We ran r2SCAN+rVV10 on rev-vdW-DF2 geometries on an ordered monolayer of the phosphonic acid C7H9O3P (R-PO(OH)2 → RPO3H* + ½ H2, R = benzyl) on pristine Ir(111) (3.93 × 10¹⁴ molecules/cm², 2 per cell) (remark: this kind of calculation missed its lab check; such changes were mostly too negative) and found that its work function difference (coated minus uncoated) is -2.24 eV.
We ran optB88-vdW on rev-vdW-DF2 geometries on an ordered monolayer of the thiol C11H25NS (R-SH → RS* + ½ H2, R = 11-aminoundecyl) on bare Ni(111) (4.81 molecules per nm², 1 per cell) (remark: this kind of calculation missed its lab check; such changes were mostly too negative; noisy by about 0.05 eV) and found that its work function difference (coated minus uncoated) is -2.33 eV.
We ran optB88-vdW on rev-vdW-DF2 geometries on an ordered monolayer of the thiol C11H24OS (R-SH → RS* + H*, R = 11-hydroxyundecyl, H* on a surface anion) on wurtzite ZnO, clean (10-10) surface (3.98 × 10¹⁴ molecules/cm², 2 per cell) (remark: this kind of calculation missed its lab check; such changes were mostly too negative) and found that its ΔΦ (vacuum level shift, no band bending) is -0.94 eV.
We ran optB88-vdW on rev-vdW-DF2 geometries on an ordered monolayer of the amine C18H39N (R-NH2 → RNH2*, R = octadecyl) on bare (110)-oriented NiAl surface (3.46 × 10¹⁴ molecules/cm², 2 per cell) (remark: this kind of calculation missed its lab check; such changes were mostly too negative; noisy by about 0.05 eV) and found that its work function difference (coated minus uncoated) is -2.43 eV.